Calculated properties

The reaction GeH3SiH3(g) + H* → SiH3* + GeH4(g) (exchange with a surface group; the molecule's Si atom gives one of its own H atoms to the leaving group, and takes the surface's) at a surface Si atom on H-covered Si(110) (1.25 nm² cell) was studied in HSE06-D3(BJ)//r2SCAN+rVV10 (remark: its k-points omit Γ, so the gap may be too wide), where its lowest unoccupied level of the slab (after the step, with any gaseous product gone, relative to vacuum) equals -3.06 eV.
The etch step (*O)SiF3 + HF(g) + HF(g) → *OH + HF(g) + SiF4(g) (HF breaking the last Si-O back bond, with a second HF as the proton's relay; once the site has reacted with 2 HF) on α-cristobalite SiO2(101) with a surface F concentration of 4.9 × 10¹⁴ atoms/cm² (1.63 nm² supercell) was studied in HSE06-D3(BJ)//r2SCAN+rVV10, where its lowest unoccupied level of the slab (after the step, with any gaseous product gone, relative to vacuum) equals -2.08 eV.